Computed values

Q: What does hybrid DFT (HSE06) give for the (110) surface of Hf2PdCu (P4/mmm) (4.6 Å film) (remark: doubtful: it includes the strain energy of another functional's geometry)?
A: The E_surf is 1.79 J/m^2.

Q: What does PET-OMat-S (machine-learned potential) give for the (11-20) surface of Ga5PAs3Sb (R3m) (4.0 Å film)?
A: The E_surf is 0.41 J/m^2.

Q: What does HISS give for a (10-10) slab of Y4PdAg2Ga (R-3m) (7.2 Å slab) (remark: doubtful: it includes the strain energy of another functional's geometry)?
A: The E_surf is 1.18 J/m^2.

Q: What does PET-MAD-S 1.6 (machine-learned potential) give for the (010) surface of Hf3P (Cmcm) (10.2 Å film)?
A: The E_surf is 2.07 J/m^2.